First-principles data

formula, symmetry, case, method, remark, result
Cl atom elimination from SbCl2(NCO) upon gas-phase electron capture to leave the SbCl(NCO)⁻ anion, -, -, ωB97M-V//ωB97X-D3(BJ), not checked against measurements, thermodynamic threshold energy at 0 K 1.40 eV
a-SiO2 with an OH site density of 4.1 sites/nm², -, "reaction O-H* + RuCp2 → O-Ru(C5H5)* + CpH (RuCp2 = bis(cyclopentadienyl)ruthenium) at a full inhibitor layer of acetic acid (bound by AcOH + OH* → C2H3O2* + H2O; 3.4 per nm²), 1.45 nm² periodic slab, gas held at 10 Pa", transition-state theory on HSE06-D3(BJ)//r2SCAN+rVV10, not checked against measurements; an unconfirmed saddle; one patch of a glass that a learned potential made; the separated products may be too high; the slab has a lower form; with estimated vibrations, "log₁₀ of the net reaction rate per surface site (s⁻¹) at 150 °C, side reactions ignored -35.4; log₁₀ of the net reaction rate per surface site (s⁻¹) at 250 °C, side reactions ignored -28.8; log₁₀ of the net reaction rate per surface site (s⁻¹) at 350 °C, side reactions ignored -24.3"
iridium, Fm-3m, "substitutional-interstitial Al-H pair (Al on the Ir site), supercell of 108 sites, pair distance 3.31 Å, 3 shared host neighbours, H with 6 neighbouring Ir", RPBE on rescaled r2SCAN geometries, not checked against measurements, "E_bind (> 0 attractive, < 0 repulsive) 0.058 eV"
anatase TiO2 co-doped with 1 Sr and 2 Ta on Ti sites per 16 formula units, -, "stress-free C2 structure, lowest-energy arrangement identified, parent anatase axes, a ≤ b", LDA, not checked against measurements, lattice parameter a 3.759 Å; lattice parameter b 3.759 Å; c-axis lattice constant 10.040 Å; volume per formula unit 35.46 Å^3; maximum deviation of the cell angles from 90° 0.4 deg
oxidation of the Si–H bond in the silicon cluster model SiH(SiH3)2–H by ClO⁻ in aqueous solution, -, "explicit solvation by 3 further H2O, 1 mol/L etchant, a pathway other than the lowest identified, oxidation proceeding in one step", PBE0-D3(BJ)/SMD//B3LYP-D4, this method missed its lab check, Gibbs free energy of activation ΔG‡ at 25 °C for the greatest climb from the reactants or any previously reached minimum 79.0 kJ/mol
cubic perovskite BaNbO3, Pm-3m, at the r2SCAN equilibrium geometry, PBEsol, -, "product of bulk resistivity and electron mean free path, ρ₀λ, for constant mean free path 15.3 ×10⁻¹⁶ Ω m²"
amorphous indium gallium oxide (1:5 In:Ga) with one O replaced by F, -, "in place of an O atom that had three Ga nearest neighbors at 1.84, 1.84 and 1.92 Å", DD-PBE0, a learned potential made the glass; not checked against measurements; one site in one model, (1+/1-) CTL below the CBM 0.27 eV
reaction Ru(Me-amd)* → Ru(CH3NC(CH3)NCH2)* + H* on Ru(0001), -, "Me-amd: N,N'-dimethylacetamidinate", rev-vdW-DF2, this method puts whole depositions too far uphill, "reaction energy E_rxn, non-interacting separate adsorbates -0.42 eV"